{"formula": "C10H10Br2HgN6O2", "sg": "P-1", "xc": "r2SCAN+rVV10", "E_form [eV/atom]": -0.21}
{"formula": "antifluorite Be2B", "sg": "No. 225", "experimental value": "formation enthalpy -16.7 kcal/mol, or -0.241 eV/atom (298 K)", "xc": "r²SCAN", "E_form [eV/atom]": 0.05}
{"formula": "WRhPt", "sg": "No. 107", "xc": "r²SCAN", "E_form [eV/atom]": -0.25}
{"formula": "Sc3NiRu2In3", "sg": "P-62m", "xc": "r²SCAN", "E_form [eV/atom]": -0.46}
{"formula": "La4GePTe2", "sg": "P2/m", "xc": "r2SCAN+rVV10", "E_form [eV/atom]": -1.71}
{"formula": "V4Ge2C", "sg": "No. 55", "xc": "r²SCAN", "E_form [eV/atom]": -0.47}
{"formula": "GdMnSi", "sg": "No. 129", "xc": "r²SCAN", "E_form [eV/atom]": -0.65}
{"formula": "3R-Pr5Ni19", "xc": "r²SCAN", "E_form [eV/atom]": -0.23}
{"formula": "RbCuCoCl4", "sg": "No. 11", "xc": "r2SCAN+U+rVV10", "E_form [eV/atom]": -1.22}
{"formula": "Ba6MgIn", "sg": "No. 139", "xc": "r²SCAN", "E_form [eV/atom]": -0.18}
{"formula": "La3ZnGe2", "sg": "No. 62", "xc": "r²SCAN", "E_form [eV/atom]": -0.79}
{"formula": "In3PuBr6", "sg": "No. 14", "xc": "r2SCAN+U", "E_form [eV/atom]": -1.24}
{"formula": "Sr(ClO4)2·9H2O", "sg": "Cmcm", "xc": "r2SCAN+rVV10", "E_form [eV/atom]": -1.00}
{"formula": "MgMnPt2", "sg": "No. 65", "xc": "r²SCAN", "E_form [eV/atom]": -0.82}
{"formula": "NbI2Cl5", "sg": "No. 107", "xc": "r2SCAN+rVV10", "E_form [eV/atom]": -1.08}
{"formula": "IrPtAg", "sg": "No. 129", "xc": "r²SCAN", "E_form [eV/atom]": 0.00}
{"formula": "BaAg2Au3", "sg": "No. 63", "xc": "r²SCAN", "E_form [eV/atom]": -0.41}
{"formula": "TaNbPd", "sg": "No. 107", "xc": "r²SCAN", "E_form [eV/atom]": -0.22}
{"formula": "Nb5V3S20", "sg": "Cm", "xc": "r2SCAN+rVV10", "E_form [eV/atom]": -1.04}
{"formula": "C12H6CdF2N2O4", "sg": "No. 15", "xc": "r2SCAN+rVV10", "E_form [eV/atom]": -0.46}
{"formula": "Ti2CTe", "sg": "No. 160", "xc": "r²SCAN", "E_form [eV/atom]": -0.80}
{"formula": "KUNb6Cl18", "sg": "No. 146", "xc": "r2SCAN+U", "E_form [eV/atom]": -1.72}
{"formula": "LaAg", "sg": "No. 63", "xc": "r²SCAN", "E_form [eV/atom]": -0.26}
{"formula": "Na(H3PO4)(H2PO4)", "sg": "No. 14", "experimental value": "Na(H3PO4)(H2PO4) (phase not stated): formation enthalpy -670.6 kcal/mol (298 K)", "xc": "r²SCAN", "E_form [eV/atom]": -1.77}
{"formula": "BaRh12Si6", "sg": "No. 166", "xc": "r²SCAN", "E_form [eV/atom]": -0.77}
{"formula": "La3AgSi2", "sg": "No. 62", "xc": "r²SCAN", "E_form [eV/atom]": -0.62}
{"formula": "Ti4PdAl5", "sg": "P4/mmm", "xc": "r²SCAN", "E_form [eV/atom]": -0.54}
{"formula": "BaZn2Al3", "sg": "No. 191", "xc": "r²SCAN", "E_form [eV/atom]": -0.23}
{"formula": "Mg4RhAg2", "sg": "R-3m", "xc": "r²SCAN", "E_form [eV/atom]": -0.24}
{"formula": "Ba2Ag3AlGe4", "sg": "No. 115", "xc": "r²SCAN", "E_form [eV/atom]": -0.34}
{"formula": "K2PaTe3", "sg": "No. 12", "xc": "r2SCAN+rVV10", "E_form [eV/atom]": -1.27}
{"formula": "TiNbMnCo", "sg": "No. 216", "xc": "r²SCAN", "E_form [eV/atom]": -0.15}